At the PET-OMat-S (machine-learned potential) level, HfCr₂N₃ (space group I4/mmm, No. 139) (remark: without LO-TO splitting) shows a highest zone-center phonon of 624 cm-1.

At the DFT (PBE) level, Mg₆InSn (space group P4/mmm, No. 123) shows a formation energy of -0.11 eV/atom.

According to MACE-MPA-0 (machine-learned potential), PtCo2Ni (space group P4/mmm) has an elastic constant C44 of 139.5 GPa, a Poisson's ratio (Hill average) of 0.273, a longitudinal speed of sound in a polycrystal of 5.430 km/s, a transverse speed of sound in a polycrystal of 3.036 km/s and an elastic Debye temperature of 435.8 K.

At the DFT (PBEsol) level, TiWO₅ (space group I4mm, No. 107) (remark: doubtful) shows an electron effective mass of 0.36 m_e.

At the PBE+SOC level, Hf₂ZrWSi₄ (space group Pmmm, No. 47) (pressure: 12 GPa) shows a density of states within about 0.2 eV of the Fermi level of 0.541 states/eV per atom.

According to r2SCAN meta-GGA, a two-dimensional (2D) nanosheet of tin disulfide (biaxial strain ε∥ = +4.5%) has a lowest optical phonon at the zone centre (negative if imaginary) of 183.6 cm⁻¹.

According to r2SCAN meta-GGA, CoB₂SnO₆ (space group R3̄, No. 148) has a largest spin moment on one atom of 2.730 μB.

At the DFT-LDA level, Ga₆AlSb₇ (space group Imm2, No. 44) (pressure: 3 GPa) shows a hole mass (harmonic mean over directions) of 0.087 m_e.